Simulation summary

When the O_i–O_i complex in monoclinic hafnium dioxide (#14) (charge +1, spin 1/2, about C1 symmetry, nucleus: O with 1 O at 1.46 Å and 3 Hf at 2.11 to 2.37 Å, part of the defect, 3.79 Å from the atom with the most spin) is calculated with hybrid DFT (HSE06), the Fermi contact hyperfine coupling a_iso of ¹⁷O is 0.74 MHz, the A_dip(¹⁷O) (A∥ = A_iso + 2A_dip) is -0.16 MHz, the ¹⁷O NQCC is -17.7 MHz, the ηQ is 0.20, the site spin magnetisation (Voronoi-cell integration) is -0.001 electrons and the atomic p spin population ρp (PAW sphere) is -0.001 electrons.

We ran DD-PBE0 on HSE06 geometries on C on O's site next to C on O's site in α-quartz SiO2 (P3221) (charge +1, spin 1/2, about C1 symmetry, nucleus: O with 2 Si at 1.59 to 1.62 Å, 3.78 Å from the atom with the most spin) (remark: this charge is never the stable one) and found that its Fermi contact hyperfine coupling a_iso of ¹⁷O is -14.8 MHz, its A_dip(¹⁷O) (A∥ = A_iso + 2A_dip) is -1.88 MHz, its ¹⁷O NQCC is -5.49 MHz and its site spin magnetisation (Voronoi-cell integration) is 0.011 electrons.

When the v_O defect in theta-aluminium oxide (charge -1, spin 1/2, on the O site with 3 Al at a mean 1.79 Å, about Cs symmetry, nucleus: O with 3 Al at 1.81 to 1.86 Å, 4.18 Å from the atom with the most spin, mean of 2 alike) is calculated with hybrid DFT (HSE06), the Fermi contact hyperfine coupling a_iso of ¹⁷O is -36.0 MHz, the A_dip(¹⁷O) (A∥ = A_iso + 2A_dip) is -3.49 MHz, the ¹⁷O NQCC is 2.52 MHz, the ηQ is 0.02, the site spin magnetisation (Voronoi-cell integration) is 0.029 electrons and the site-projected net spin of s character (PAW sphere) is 0.004 electrons.